Relaxed structures from a DFT study of Al(C2H5)2 adsorbed on Al-terminated NiAl(100)

They can include metastable forms and reference structures, such as a clean host or a free molecule. Learned potentials proposed many of the starting structures, and made any amorphous part.

A slab (Al49C4H10Ni36), relaxed in rev-vdW-DF2 with the first 48 atoms held:
99
Lattice="10.3862 0 0 -3.9947 9.5872 0 0 0 27.5" pbc="T T F"
Al 1.997 0.4 6
Al 5.992 1.198 6
Al -0.399 1.997 6
Al 3.595 2.796 6
Al 7.59 3.595 6
Al 1.198 4.394 6
Al 5.193 5.193 6
Al -1.198 5.992 6
Al 2.796 6.791 6
Al 6.791 7.59 6
Al 0.399 8.389 6
Al 4.394 9.188 6
Ni 0 0 7.44
Ni 3.995 0.799 7.44
Ni 7.989 1.598 7.44
Ni 1.598 2.397 7.44
Ni 5.593 3.196 7.44
Ni -0.799 3.995 7.44
Ni 3.196 4.794 7.44
Ni 7.19 5.593 7.44
Ni 0.799 6.392 7.44
Ni 4.794 7.19 7.44
Ni -1.598 7.989 7.44
Ni 2.397 8.788 7.44
Al 1.997 0.4 8.881
Al 5.992 1.198 8.881
Al -0.399 1.997 8.881
Al 3.595 2.796 8.881
Al 7.59 3.595 8.881
Al 1.198 4.394 8.881
Al 5.193 5.193 8.881
Al -1.198 5.992 8.881
Al 2.796 6.791 8.881
Al 6.791 7.59 8.881
Al 0.399 8.389 8.881
Al 4.394 9.188 8.881
Ni 0 0 10.321
Ni 3.995 0.799 10.321
Ni 7.989 1.598 10.321
Ni 1.598 2.397 10.321
Ni 5.593 3.196 10.321
Ni -0.799 3.995 10.321
Ni 3.196 4.794 10.321
Ni 7.19 5.593 10.321
Ni 0.799 6.392 10.321
Ni 4.794 7.19 10.321
Ni -1.598 7.989 10.321
Ni 2.397 8.788 10.321
Al 1.189 4.378 11.746
Al 2.001 0.387 11.757
Al 5.991 1.207 11.787
Al -0.421 2.012 11.77
Al 3.598 2.779 11.759
Al 7.58 3.606 11.795
Al 5.203 5.222 11.779
Al -1.201 5.969 11.774
Al 2.815 6.807 11.768
Al 6.795 7.577 11.784
Al 0.431 8.387 11.781
Al 4.367 9.195 11.762
Ni 10.344 0.006 13.107
Ni 1.575 2.364 13.174
Ni 3.186 4.768 13.169
Ni 0.832 6.336 13.173
Ni -1.573 7.98 13.199
Ni 3.973 0.77 13.267
Ni 8.013 1.584 13.291
Ni 5.534 3.268 13.263
Ni -0.79 3.963 13.302
Ni 7.204 5.635 13.329
Ni 4.808 7.28 13.297
Ni 2.46 8.808 13.342
Al 1.972 0.379 14.613
Al 5.96 1.252 14.572
Al 3.539 2.792 14.607
Al 7.569 3.59 14.613
Al 1.229 4.364 14.609
Al 5.155 5.261 14.618
Al -1.14 6.005 14.618
Al 2.787 6.731 14.58
Al 0.424 8.338 14.618
Al -0.343 1.988 14.722
Al 6.855 7.656 14.71
Al 4.432 9.236 14.769
Al 0.117 0.096 16.574
H 3.58 8.221 16.692
C 4.271 9.067 16.895
H 6.55 0.802 17.186
H 4.976 8.55 17.577
C 7.526 0.586 17.655
H 8.086 1.534 17.671
H 2.833 0.188 18.1
H 2.159 1.821 18.195
C 0.672 0.234 18.481
C 2.088 0.809 18.625
H 7.323 0.294 18.698
H -3.377 8.817 18.939
H -0.056 0.861 19.025
H 2.404 0.877 19.678

A slab (Al49C4H10Ni36), relaxed in rev-vdW-DF2 with the first 48 atoms held:
99
Lattice="10.3862 0 0 -3.9947 9.5872 0 0 0 27.5" pbc="T T F"
Al 1.997 0.4 6
Al 5.992 1.198 6
Al -0.399 1.997 6
Al 3.595 2.796 6
Al 7.59 3.595 6
Al 1.198 4.394 6
Al 5.193 5.193 6
Al -1.198 5.992 6
Al 2.796 6.791 6
Al 6.791 7.59 6
Al 0.399 8.389 6
Al 4.394 9.188 6
Ni 0 0 7.44
Ni 3.995 0.799 7.44
Ni 7.989 1.598 7.44
Ni 1.598 2.397 7.44
Ni 5.593 3.196 7.44
Ni -0.799 3.995 7.44
Ni 3.196 4.794 7.44
Ni 7.19 5.593 7.44
Ni 0.799 6.392 7.44
Ni 4.794 7.19 7.44
Ni -1.598 7.989 7.44
Ni 2.397 8.788 7.44
Al 1.997 0.4 8.881
Al 5.992 1.198 8.881
Al -0.399 1.997 8.881
Al 3.595 2.796 8.881
Al 7.59 3.595 8.881
Al 1.198 4.394 8.881
Al 5.193 5.193 8.881
Al -1.198 5.992 8.881
Al 2.796 6.791 8.881
Al 6.791 7.59 8.881
Al 0.399 8.389 8.881
Al 4.394 9.188 8.881
Ni 0 0 10.321
Ni 3.995 0.799 10.321
Ni 7.989 1.598 10.321
Ni 1.598 2.397 10.321
Ni 5.593 3.196 10.321
Ni -0.799 3.995 10.321
Ni 3.196 4.794 10.321
Ni 7.19 5.593 10.321
Ni 0.799 6.392 10.321
Ni 4.794 7.19 10.321
Ni -1.598 7.989 10.321
Ni 2.397 8.788 10.321
Al 4.406 9.203 11.746
Al 2.01 0.401 11.757
Al 6.013 1.209 11.774
Al -0.421 2.012 11.77
Al 3.608 2.798 11.784
Al 7.576 3.6 11.795
Al 1.182 4.417 11.762
Al 5.17 5.173 11.779
Al -1.207 5.99 11.787
Al 2.788 6.768 11.768
Al 6.808 7.594 11.759
Al 0.414 8.361 11.781
Ni 1.576 2.433 13.107
Ni 0.021 0.034 13.174
Ni 4.013 0.78 13.199
Ni 4.814 7.21 13.169
Ni 2.461 8.779 13.173
Ni 8.022 1.602 13.302
Ni 5.559 3.167 13.33
Ni -0.777 3.978 13.29
Ni 3.118 4.746 13.297
Ni 7.102 5.619 13.263
Ni 0.805 6.326 13.342
Ni -1.579 8.021 13.267
Al 2.006 0.431 14.614
Al 6.002 1.14 14.618
Al 7.586 3.616 14.613
Al 5.116 5.202 14.619
Al -1.261 6.001 14.572
Al 2.848 6.823 14.58
Al 6.774 7.644 14.607
Al 0.456 8.386 14.618
Al 4.434 9.172 14.609
Al -0.369 1.949 14.722
Al 3.559 2.712 14.71
Al 1.169 4.341 14.769
Al 1.552 2.251 16.575
H 1.785 5.518 16.693
C 1.265 4.556 16.894
H -0.611 5.64 17.185
H 2.011 4.1 17.577
H -0.704 3.94 17.667
C -0.04 4.819 17.654
H -1.544 9.275 18.102
H -3.31 9.317 18.21
C 1.633 1.689 18.483
C 1.607 0.162 18.631
H 0.151 5.116 18.697
H 2.554 2.102 18.934
H 0.789 2.143 19.031
H -2.329 9.433 19.686

A slab (Al49C4H10Ni36), relaxed in rev-vdW-DF2 with the first 48 atoms held:
99
Lattice="10.3862 0 0 -3.9947 9.5872 0 0 0 27.5" pbc="T T F"
Al 1.997 0.4 6
Al 5.992 1.198 6
Al -0.399 1.997 6
Al 3.595 2.796 6
Al 7.59 3.595 6
Al 1.198 4.394 6
Al 5.193 5.193 6
Al -1.198 5.992 6
Al 2.796 6.791 6
Al 6.791 7.59 6
Al 0.399 8.389 6
Al 4.394 9.188 6
Ni 0 0 7.44
Ni 3.995 0.799 7.44
Ni 7.989 1.598 7.44
Ni 1.598 2.397 7.44
Ni 5.593 3.196 7.44
Ni -0.799 3.995 7.44
Ni 3.196 4.794 7.44
Ni 7.19 5.593 7.44
Ni 0.799 6.392 7.44
Ni 4.794 7.19 7.44
Ni -1.598 7.989 7.44
Ni 2.397 8.788 7.44
Al 1.997 0.4 8.881
Al 5.992 1.198 8.881
Al -0.399 1.997 8.881
Al 3.595 2.796 8.881
Al 7.59 3.595 8.881
Al 1.198 4.394 8.881
Al 5.193 5.193 8.881
Al -1.198 5.992 8.881
Al 2.796 6.791 8.881
Al 6.791 7.59 8.881
Al 0.399 8.389 8.881
Al 4.394 9.188 8.881
Ni 0 0 10.321
Ni 3.995 0.799 10.321
Ni 7.989 1.598 10.321
Ni 1.598 2.397 10.321
Ni 5.593 3.196 10.321
Ni -0.799 3.995 10.321
Ni 3.196 4.794 10.321
Ni 7.19 5.593 10.321
Ni 0.799 6.392 10.321
Ni 4.794 7.19 10.321
Ni -1.598 7.989 10.321
Ni 2.397 8.788 10.321
Al 6.782 7.572 11.746
Al 2.016 0.415 11.767
Al 5.996 1.187 11.784
Al -0.367 1.994 11.779
Al 3.57 2.804 11.762
Al 7.593 3.582 11.757
Al 1.199 4.404 11.785
Al 5.171 5.209 11.77
Al -1.197 5.975 11.76
Al 2.785 6.802 11.795
Al 0.409 8.419 11.78
Al 4.391 9.164 11.773
Ni 5.553 3.207 13.11
Ni 8.018 1.587 13.196
Ni 7.163 5.556 13.179
Ni -1.61 7.961 13.174
Ni -3.963 9.531 13.171
Ni 4.009 0.892 13.297
Ni 1.662 2.417 13.337
Ni -0.816 3.964 13.258
Ni 3.221 4.78 13.289
Ni 0.737 6.464 13.265
Ni 4.799 7.158 13.302
Ni 2.41 8.832 13.33
Al 1.987 0.342 14.576
Al -0.372 1.947 14.616
Al 7.575 3.572 14.618
Al 1.167 4.448 14.57
Al -1.256 5.982 14.608
Al 2.773 6.787 14.613
Al 6.818 7.559 14.608
Al 0.362 8.46 14.618
Al 4.452 9.201 14.618
Al 6.057 1.271 14.705
Al 5.245 5.187 14.729
Al 3.632 2.847 14.774
Al 5.726 3.321 16.58
H 2.753 1.812 16.689
C 3.451 2.657 16.882
H 1.747 3.989 17.197
H 4.172 2.139 17.544
C 2.724 3.759 17.658
H 3.291 4.703 17.681
H 7.289 1.39 18.529
C 6.243 3.317 18.501
H 7.163 3.925 18.563
H 2.526 3.458 18.699
H 5.598 1.28 19.038
C 6.497 1.918 19.083
H 5.483 3.854 19.095
H 6.804 1.959 20.14

A slab (Al49C4H10Ni36), relaxed in rev-vdW-DF2 with the first 48 atoms held:
99
Lattice="10.3862 0 0 -3.9947 9.5872 0 0 0 27.5" pbc="T T F"
Al 1.997 0.4 6
Al 5.992 1.198 6
Al -0.399 1.997 6
Al 3.595 2.796 6
Al 7.59 3.595 6
Al 1.198 4.394 6
Al 5.193 5.193 6
Al -1.198 5.992 6
Al 2.796 6.791 6
Al 6.791 7.59 6
Al 0.399 8.389 6
Al 4.394 9.188 6
Ni 0 0 7.44
Ni 3.995 0.799 7.44
Ni 7.989 1.598 7.44
Ni 1.598 2.397 7.44
Ni 5.593 3.196 7.44
Ni -0.799 3.995 7.44
Ni 3.196 4.794 7.44
Ni 7.19 5.593 7.44
Ni 0.799 6.392 7.44
Ni 4.794 7.19 7.44
Ni -1.598 7.989 7.44
Ni 2.397 8.788 7.44
Al 1.997 0.4 8.881
Al 5.992 1.198 8.881
Al -0.399 1.997 8.881
Al 3.595 2.796 8.881
Al 7.59 3.595 8.881
Al 1.198 4.394 8.881
Al 5.193 5.193 8.881
Al -1.198 5.992 8.881
Al 2.796 6.791 8.881
Al 6.791 7.59 8.881
Al 0.399 8.389 8.881
Al 4.394 9.188 8.881
Ni 0 0 10.321
Ni 3.995 0.799 10.321
Ni 7.989 1.598 10.321
Ni 1.598 2.397 10.321
Ni 5.593 3.196 10.321
Ni -0.799 3.995 10.321
Ni 3.196 4.794 10.321
Ni 7.19 5.593 10.321
Ni 0.799 6.392 10.321
Ni 4.794 7.19 10.321
Ni -1.598 7.989 10.321
Ni 2.397 8.788 10.321
Al 4.406 9.203 11.746
Al 2.01 0.401 11.757
Al 6.012 1.21 11.774
Al -0.422 2.012 11.77
Al 3.608 2.798 11.784
Al 7.576 3.6 11.795
Al 1.182 4.417 11.762
Al 5.17 5.173 11.78
Al -1.207 5.99 11.786
Al 2.788 6.768 11.768
Al 6.808 7.594 11.759
Al 0.414 8.361 11.781
Ni 1.576 2.433 13.108
Ni 0.022 0.035 13.175
Ni 4.012 0.781 13.199
Ni 4.814 7.21 13.169
Ni 2.461 8.779 13.172
Ni 8.021 1.602 13.301
Ni 5.557 3.167 13.331
Ni -0.778 3.979 13.29
Ni 3.118 4.746 13.298
Ni 7.101 5.619 13.263
Ni 0.805 6.326 13.342
Ni -1.579 8.022 13.267
Al 2.006 0.431 14.616
Al 6.002 1.14 14.618
Al 7.586 3.616 14.613
Al 5.115 5.202 14.619
Al -1.261 6.002 14.571
Al 2.847 6.823 14.58
Al 6.774 7.644 14.607
Al 0.456 8.386 14.618
Al 4.434 9.172 14.609
Al -0.37 1.95 14.722
Al 3.557 2.712 14.712
Al 1.168 4.34 14.769
Al 1.546 2.25 16.577
H 1.785 5.52 16.692
C 1.263 4.559 16.894
H -0.611 5.647 17.183
H 2.008 4.102 17.577
H -0.708 3.947 17.665
C -0.042 4.824 17.652
H -1.595 9.268 18.122
H -3.361 9.337 18.221
C 1.61 1.695 18.488
C 1.561 0.17 18.645
H 0.149 5.122 18.696
H 2.533 2.098 18.944
H 0.768 2.164 19.028
H -2.385 9.445 19.701

A slab (Al49C4H10Ni36), relaxed in rev-vdW-DF2 with the first 48 atoms held:
99
Lattice="10.3862 0 0 -3.9947 9.5872 0 0 0 27.5" pbc="T T F"
Al 1.997 0.4 6
Al 5.992 1.198 6
Al -0.399 1.997 6
Al 3.595 2.796 6
Al 7.59 3.595 6
Al 1.198 4.394 6
Al 5.193 5.193 6
Al -1.198 5.992 6
Al 2.796 6.791 6
Al 6.791 7.59 6
Al 0.399 8.389 6
Al 4.394 9.188 6
Ni 0 0 7.44
Ni 3.995 0.799 7.44
Ni 7.989 1.598 7.44
Ni 1.598 2.397 7.44
Ni 5.593 3.196 7.44
Ni -0.799 3.995 7.44
Ni 3.196 4.794 7.44
Ni 7.19 5.593 7.44
Ni 0.799 6.392 7.44
Ni 4.794 7.19 7.44
Ni -1.598 7.989 7.44
Ni 2.397 8.788 7.44
Al 1.997 0.4 8.881
Al 5.992 1.198 8.881
Al -0.399 1.997 8.881
Al 3.595 2.796 8.881
Al 7.59 3.595 8.881
Al 1.198 4.394 8.881
Al 5.193 5.193 8.881
Al -1.198 5.992 8.881
Al 2.796 6.791 8.881
Al 6.791 7.59 8.881
Al 0.399 8.389 8.881
Al 4.394 9.188 8.881
Ni 0 0 10.321
Ni 3.995 0.799 10.321
Ni 7.989 1.598 10.321
Ni 1.598 2.397 10.321
Ni 5.593 3.196 10.321
Ni -0.799 3.995 10.321
Ni 3.196 4.794 10.321
Ni 7.19 5.593 10.321
Ni 0.799 6.392 10.321
Ni 4.794 7.19 10.321
Ni -1.598 7.989 10.321
Ni 2.397 8.788 10.321
Al 3.586 2.778 11.746
Al 1.975 0.415 11.77
Al 5.993 1.181 11.76
Al -0.411 2.009 11.796
Al 7.599 3.625 11.781
Al 1.195 4.37 11.773
Al 5.212 5.208 11.767
Al -1.195 5.981 11.785
Al 2.829 6.787 11.779
Al 6.766 7.598 11.762
Al 0.403 8.376 11.757
Al 4.394 9.198 11.785
Ni -1.637 8 13.11
Ni 3.967 0.762 13.179
Ni 5.58 3.167 13.174
Ni 3.228 4.737 13.171
Ni 0.827 6.381 13.197
Ni 7.927 1.671 13.266
Ni 1.603 2.365 13.302
Ni -0.786 4.039 13.331
Ni 7.205 5.686 13.297
Ni 4.858 7.211 13.337
Ni 2.379 8.757 13.258
Ni -3.97 9.574 13.288
Al 5.934 1.189 14.608
Al -0.423 1.993 14.613
Al 3.622 2.766 14.608
Al 7.552 3.667 14.618
Al 1.256 4.407 14.618
Al 5.182 5.136 14.576
Al 2.824 6.74 14.616
Al 0.385 8.366 14.618
Al 4.363 9.242 14.57
Al 2.048 0.393 14.729
Al -1.134 6.065 14.707
Al 6.827 7.641 14.774
Al -1.463 8.119 16.58
H 5.951 6.599 16.691
C 6.643 7.448 16.88
H 4.932 8.768 17.201
H 7.369 6.934 17.541
C 5.914 8.548 17.657
H -3.912 9.496 17.673
C -0.959 8.128 18.504
H 0.088 6.202 18.556
H -0.043 8.742 18.566
H 5.723 8.249 18.701
H -1.603 6.099 19.067
C -0.704 6.738 19.103
H -1.726 8.67 19.087
H -0.397 6.791 20.16
